1T-MoS$_2$ in P$\bar{3}$m1
functional: r²SCAN, intrinsic part, bands filled at 300 K
SHC for spin along the spin-current direction (r2SCAN): 141 ħ/e S/cm
r2SCAN SHC: -97 ħ/e S/cm

Te$_2$SO$_7$ in Pmn2$_1$
functional: r²SCAN, of the electrons alone, at long wavelengths
refractive index n: 1.929
birefringence Δn: 0.030

Sr$_2$MgH$_4$F$_2$ in C2/m
functional: r2SCAN
average volume per atom: 14.6 Å3/atom

PbZrS$_3$ in Pnma, temperature: 600, bands: hse06, carriers: electrons, doping: 19
functional: AMSET without the carriers' screening of phonons (r²SCAN's bands fitted to HSE06's, with spin-orbit coupling)
AMSET-predicted Seebeck coefficient α at 600 K for 10¹⁹ cm⁻³ electron doping: -317 μV/K
peak n-type thermoelectric power factor S²σ at 600 K from AMSET: 12.7 μW/(cm K²)
maximum n-type power factor along the best axis at 600 K (AMSET): 21.1 μW/(cm K²)
best-to-worst-axis S²σ ratio at 600 K from AMSET, at the electron concentration that maximizes the best-axis S²σ: 3.0
ZT at optimal n-type doping (T = 600 K, assumed κ$_L$): 0.38